Simulation summary

## amorphous InGaZnO_x (In/Ga/Zn molar ratio 1/2/1), Ga atom (neighbours O at 1.81, 1.81 and 1.85 Å; H at 1.71 Å; nearest metal Ga at 3.09 Å; 1.71 Å from the defect) at interstitial H (charge 0; as H on metal; nearest metals Ga at 1.7 Å, Ga at 2.7 Å, In at 2.9 Å, Ga at 3.0 Å and Ga at 3.1 Å)
LAK on r2SCAN geometries results
remark: a learned potential made the glass; the isotropic part lacks core polarization; this form is never the stable one in HSE06
⁶⁹Ga isotropic HFC constant: -299 MHz
⁶⁹Ga principal hyperfine coupling (smallest in magnitude): -221 MHz
⁶⁹Ga hyperfine coupling Ayy (intermediate-magnitude principal value): -335 MHz
largest-magnitude principal component of the gallium-69 hyperfine interaction: -341 MHz

## amorphous In-Ga-Zn oxide (In:Ga:Zn = 2:2:1), Ga atom (bonded to 5 O; to 4 O without the defect; 2.31 Å from the defect) at interstitial H (charge +1; as a hydroxyl; nearest metals Ga at 2.3 Å, Zn at 2.5 Å, Zn at 2.9 Å, In at 3.0 Å and In at 3.1 Å)
HSE06 on r2SCAN geometries results
remark: such values missed their lab check; a learned potential made the glass
⁷¹Ga QCC (C_Q): -7.9 MHz

## Hf0.5Zr0.5O2:La (Pca2₁, 6.25% cation-site substitution, 1.56% of O sites vacant for charge balance), stress-free, one quasi-random Hf15Zr15La2O63 cell, uniform polarization reversal through the tetragonal structure
r2SCAN+rVV10 results
remark: the tetragonal structure is distorted
volume per cation site (TS): 34.30 Å³
calculated energy band gap (at the transition state): 4.39 eV

## Ru(0001), with a quarter layer of O in hcp hollows (2×2), C atom (in C5CrO5; bonded to O and Cr; one of 3 alike) of reacted Cr(CO)6 (split into C5CrO5 (on Ru) and CO (on Ru)), coverage 0.99 per nm²
r2SCAN ΔSCF on r2SCAN+rVV10 geometries results
remark: its lab check passed, but had no case like this; other products may be lower
binding energy Eb of the carbon 1s level with respect to the Fermi energy after calibration to one experimental line: 285.77 eV

## 4H-carborundum, substitutional copper on the carbon site, 4H polytype, quasi-cubic (k) C site, neutral, 3 unpaired electrons
PBEsol (partly with r2SCAN force constants) + T-matrix results
remark: not checked against measurements; leaves out scattering by the defect's spin or reorientation; from a small supercell, whose images affect the defect strongly
resonance frequency for phonon scattering: 3.8 THz

## Σ85 (920)[001] symmetric tilt grain boundary in fcc Al
RPBE results
remark: the same calculation in r2SCAN missed its lab check
interfacial energy of the grain boundary: 0.516 J/m2

## the reaction Al(CH3)2Cl* → Al(CH3)Cl* + CH3* on Al-terminated γ-TiAl(110)
harmonic transition-state theory on rev-vdW-DF2 results
remark: this method missed its lab check on barriers
decadic logarithm of the forward rate coefficient in s⁻¹ at 200 °C: 11.8
decadic logarithm of the forward rate coefficient in s⁻¹ at 300 °C: 12.0
decadic logarithm of the forward rate coefficient in s⁻¹ at 400 °C: 12.1
log10 of the backward rate constant in site⁻¹ s⁻¹ at 300 °C and unit coverages: 10.7
base-10 logarithm of the reactive sticking coefficient at 300 °C: 0.0

## layer of Ni adatoms on the Ni/Si-terminated (111) surface of NiSi, 1.16 nm² cell
rev-vdW-DF2 results
remark: lies above a mixture of thinner and denser layers in rev-vdW-DF2; may be far too high, as forms that rebuild the surface were set aside
electron work function at a surface coverage of 10.4 nm⁻²: 4.89 eV
average Bader charge per adsorbate at a coverage of 10.4 nm⁻²: -0.27 e